Computed values

1. Al2WN4 (space group I-42d, #122): r²SCAN formation enthalpy -1.03 eV/atom
2. Ta2NiO4Se2 (space group Pmm2, #25): r²SCAN+rVV10 volume per atom 15.0 Å³ per atom
3. Cs4LiInSn3 (space group P-1, #2): HSE06 computed band gap 1.08 eV
4. (11-20) SnS2 surface (space group P6_3/mmc, #194): r²SCAN+rVV10 (remark: perhaps lowered by a distortion) surface formation energy 0.38 J/m^2
5. MgPtMoO6 (space group P-1, #2): r²SCAN volume per atom 10.9 Å³ per atom
6. MgGa2GeO6 (space group P-1): r²SCAN volume per atom 10.5 Å³ per atom
7. CuTaWO7 (space group P2_1, #4): r²SCAN+rVV10 formation enthalpy -2.12 eV/atom
8. Na4WO5 (space group P2_1/c, #14): HSE06 computed band gap 5.14 eV
9. (103) HgMnTe surface (space group P4/nmm, #129): r²SCAN+rVV10 (remark: perhaps lowered by a distortion) surface formation energy 0.38 J/m^2
10. SnSiO4 (space group C2, #5): r²SCAN+rVV10 formation enthalpy -2.44 eV/atom
11. Hg2SiOF6 (space group Fd-3m): HSE06 computed Eg (direct) 3.22 eV, computed energy gap including spin-orbit interaction 2.71 eV
12. Ga3S4 (space group Pnnm, #58): r²SCAN+rVV10 volume per atom 23.6 Å³ per atom
13. La3Co4Ni11 (space group Cmmm, #65), double counting: fixed, bands: pbesol, kelvin: 600: PBEsol+DMFT at 600 K with a fixed double counting DMFT magnetic-ion character of the band-edge states (lesser of the two edge values, 0 if there is no gap or a broad band defines it) 0.00 %
14. Zn3InAlN4 (space group Pbca, #61): r²SCAN calculated density 5.99 g/cm³, formation energy with respect to competing phases 44 meV atom⁻¹, cohesive energy (E_coh) 3.64 eV/atom
15. Ca3Y2Sb4 (space group Pnma): r²SCAN volume per atom 29.9 Å³ per atom
16. Bi2SiTe5 (space group P2/m, #10): r²SCAN+rVV10 calculated density 6.45 g/cm³, formation energy with respect to competing phases 67 meV atom⁻¹, cohesive energy (E_coh) 2.96 eV/atom